DFT results

compound & case & theory & remark & result \\
\hline
amorphous InGaZnO_x (In/Ga/Zn molar ratio 2/3/1) & Ga atom (bonded to 4 O; 3.62 Å from the defect) at an O vacancy (charge 0; the missing O was bonded to 2 In, 1 Ga and 1 Zn; nearest metals Zn at 1.6 Å, Ga at 1.7 Å, In at 2.4 Å, In at 2.6 Å and In at 3.5 Å) & HSE06 on r²SCAN geometries & such values missed their lab check; a learned potential made the glass & ⁷¹Ga C_Q -7.7 MHz \\
amorphous Ga-Zn oxide (Ga:Zn = 1:5) & Ga atom (bonded to 4 O; 3.69 Å from the defect) at an O vacancy (charge 0; the missing O was bonded to 4 Zn; nearest metals Zn at 1.5 Å, Zn at 1.8 Å, Zn at 1.9 Å, Zn at 2.5 Å and Zn at 3.3 Å) & r²SCAN & such values missed their lab check; a learned potential made the glass & ⁷¹Ga C_Q 12.5 MHz; η (EFG) 0.80 \\
amorphous InGaO_x (In/Ga = 1/2) & Ga atom (bonded to 5 O; 3.86 Å from the defect) at an O vacancy (charge 0; the missing O was bonded to 3 Ga; nearest metals Ga at 1.5 Å, In at 2.2 Å, Ga at 2.8 Å, Ga at 2.9 Å and Ga at 3.4 Å) & LAK on r²SCAN geometries & such values missed their lab check; a learned potential made the glass & ⁷¹Ga C_Q 12.9 MHz \\
amorphous Ga-Zn oxide (Ga:Zn = 5:1) & Ga atom (bonded to 5 O; 3.67 Å from the defect) at interstitial H (charge -1; as H on metal; nearest metals Ga at 1.6 Å, Ga at 2.1 Å, Ga at 2.5 Å, Ga at 3.0 Å and Ga at 3.7 Å) & r²SCAN & such values missed their lab check; a learned potential made the glass; usually not the lowest form at this charge; includes a lasting rearrangement of the glass & ⁷¹Ga C_Q -27.3 MHz; η (EFG) 0.44 \\
amorphous InGaZnO_x (In/Ga/Zn molar ratio 1/4/1) & Ga atom (bonded to 6 O; 3.85 Å from the defect) at an O vacancy holding two H (charge 0; as two H on metals; the missing O was bonded to 1 In, 1 Ga and 1 Zn; nearest metals Ga at 1.7 Å, Zn at 2.1 Å, In at 2.3 Å, Ga at 3.3 Å and Ga at 3.7 Å) & LAK on r²SCAN geometries & such values missed their lab check; a learned potential made the glass & ⁷¹Ga C_Q -26.6 MHz \\
amorphous InGaO_x (In/Ga = 1/5) & Ga atom (with a share of the trapped electrons; neighbours O at 1.90, 1.90 and 1.94 Å; nearest metal Ga at 2.65 Å; 1.55 Å from the defect) at an O vacancy (charge 0; the missing O was bonded to 3 Ga; nearest metals Ga at 1.5 Å, Ga at 1.6 Å, Ga at 2.1 Å, Ga at 3.3 Å and Ga at 3.4 Å) & r²SCAN & such values missed their lab check; a learned potential made the glass; the sign means little, as η is near 1 & ⁷¹Ga C_Q -17.4 MHz; η (EFG) 0.96 \\
amorphous form of Ga2O3 & Ga atom (neighbours O at 1.83, 1.84 and 1.87 Å; H at 1.53 Å; nearest metal Ga at 3.01 Å; 1.53 Å from the defect) at interstitial H (charge -1; as H on metal; nearest metals Ga at 1.5 Å, Ga at 2.6 Å, Ga at 2.6 Å, Ga at 2.7 Å and Ga at 3.4 Å) & r²SCAN & such values missed their lab check; a learned potential made the glass; usually not the lowest form at this charge & ⁷¹Ga C_Q -24.0 MHz; η (EFG) 0.60 \\
amorphous InGaO_x (In/Ga = 2/1) & Ga atom (bonded to 5 O; 2.91 Å from the defect) at interstitial H (charge -1; as H on metal; nearest metals Ga at 1.8 Å, In at 1.9 Å, Ga at 2.5 Å, Ga at 2.9 Å and Ga at 3.1 Å) & LAK on r²SCAN geometries & such values missed their lab check; a learned potential made the glass; usually not the lowest form at this charge & ⁷¹Ga C_Q -12.4 MHz \\
amorphous InGaO_x (In/Ga = 1/1) & Ga atom (bonded to 4 O; 2.75 Å from the defect) at interstitial H (charge -1; as a hydroxyl; nearest metals In at 2.4 Å, Ga at 2.4 Å, Ga at 2.5 Å, Ga at 2.8 Å and Ga at 3.1 Å) & r²SCAN & such values missed their lab check; a learned potential made the glass; it may ionize in a larger cell; metals trap two of the electrons, and in HSE06 such forms are almost never as stable as charge +1 & ⁷¹Ga C_Q 23.3 MHz; η (EFG) 0.68 \\
amorphous GaZnO_x (Ga/Zn = 1/1) & Ga atom (bonded to 4 O; 3.29 Å from the defect) at an O vacancy holding two H (charge 0; as two H on metals; the missing O was bonded to 2 Ga and 1 Zn; nearest metals Ga at 1.7 Å, Ga at 2.9 Å, Ga at 3.1 Å, Zn at 3.6 Å and Ga at 3.7 Å) & LAK on r²SCAN geometries & such values missed their lab check; a learned potential made the glass; includes a lasting rearrangement of the glass & ⁷¹Ga C_Q 13.2 MHz \\
amorphous In-Ga-Zn oxide (In:Ga:Zn = 2:1:1) & Ga atom (bonded to 4 O; 3.42 Å from the defect) at an O vacancy (charge +2; the missing O was bonded to 2 Ga and 1 Zn; nearest metals Ga at 1.8 Å, Zn at 1.9 Å, Ga at 2.7 Å, Ga at 2.7 Å and Ga at 3.4 Å) & LAK on r²SCAN geometries & such values missed their lab check; a learned potential made the glass & ⁷¹Ga C_Q 11.6 MHz \\
amorphous GaZnO_x (Ga/Zn = 2/1) & Ga atom (bonded to 4 O; 2.88 Å from the defect) at an O vacancy holding one H (charge +1; as H on metal; the missing O was bonded to 2 Ga and 1 Zn; nearest metals Ga at 1.7 Å, Zn at 3.0 Å, Ga at 3.0 Å, Ga at 3.2 Å and Ga at 3.5 Å) & LAK on r²SCAN geometries & such values missed their lab check; a learned potential made the glass; includes a lasting rearrangement of the glass & ⁷¹Ga C_Q 15.1 MHz \\
amorphous InGaZnO4 with a low mass density of 5.53 g cm⁻³ & Ga atom (bonded to 4 O; 3.04 Å from the defect) at an O vacancy with one H 3.2 Å away (charge -1; as H on metal; the missing O was bonded to 3 In and 1 Ga; the metals nearest to the vacant site are Zn at 1.4 Å, In at 1.8 Å, In at 2.3 Å, Ga at 3.0 Å and Ga at 3.5 Å) & HSE06 on r²SCAN geometries & such values missed their lab check; a learned potential made the glass; metals trap two of the electrons, and in HSE06 such forms are almost never as stable as charge +1; includes a lasting rearrangement of the glass & ⁷¹Ga C_Q -7.2 MHz \\
amorphous Ga-Zn oxide (Ga:Zn = 1:2) & Ga atom (bonded to 4 O; 3.22 Å from the defect) at interstitial H (charge +1; as a hydroxyl; nearest metals Zn at 2.3 Å, Zn at 2.4 Å, Ga at 2.6 Å, Zn at 2.7 Å and Zn at 3.1 Å) & HSE06 on r²SCAN geometries & such values missed their lab check; a learned potential made the glass; includes a lasting rearrangement of the glass; the sign means little, as η is near 1 & ⁷¹Ga C_Q -26.6 MHz \\
amorphous InGaZnO_x (In/Ga/Zn molar ratio 4/1/1) & Ga atom (bonded to 4 O; 3.60 Å from the defect) at an O vacancy holding one H (charge +1; as H on metal; the missing O was bonded to 2 In, 1 Ga and 1 Zn; nearest metals Ga at 1.6 Å, Zn at 2.1 Å, In at 2.4 Å, In at 2.5 Å and Ga at 3.2 Å) & HSE06 on r²SCAN geometries & such values missed their lab check; a learned potential made the glass; the sign means little, as η is near 1 & ⁷¹Ga C_Q -9.3 MHz \\
amorphous In-Ga-Zn oxide (In:Ga:Zn = 3:2:1) & Ga atom (bonded to 4 O at 1.83 to 1.89 Å) (the higher in coupling of 2 such), defect-free, quenched sample 8 & HSE06 on r²SCAN geometries & such values missed their lab check; a learned potential made the glass & ⁷¹Ga C_Q 16.0 MHz \\
amorphous InGaZnO_x (In/Ga/Zn molar ratio 1/2/1) & Ga atom (bonded to 4 O; 3.14 Å from the defect) at interstitial H (charge -1; as H on metal; nearest metals Ga at 1.6 Å, Zn at 2.2 Å, Zn at 2.6 Å, Ga at 3.1 Å and Ga at 3.2 Å) & HSE06 on r²SCAN geometries & such values missed their lab check; a learned potential made the glass; usually not the lowest form at this charge; includes a lasting rearrangement of the glass & ⁷¹Ga C_Q 13.0 MHz \\